Simulation summary

## bare ruthenium(0001), reaction APTES → C9H22NO3Si* + H* (by C-H scission; APTES = (3-aminopropyl)triethoxysilane), surface cell area 1.01 nm², p = 10 Pa
transition-state theory on optB88-vdW//r2SCAN+rVV10 results
remark: r2SCAN+rVV10 missed its lab check on sticking probabilities; crowded by its periodic images; with estimated vibrations
Arrhenius activation energy of the surface reaction starting from the adsorbed state at 250 °C: 0.48 eV
log10 of the rate constant from the adsorbed state in s⁻¹ at 250 °C: 8.0
log10 of the back-reaction rate constant in s⁻¹ at 250 °C: 2.8
log10 of the reactive sticking coefficient at 250 °C: 0.0